Computed values

Crystal, Space group, System, Theory, Remark, Defect formation energy [eV]
CrPt4PdP, P4/mmm, "neutral P interstitial, supercell size: 28 atoms, reference: pure elements", DFT-r2SCAN, doubtful: this method may have relaxed the cell to another structure than the given one, 1.99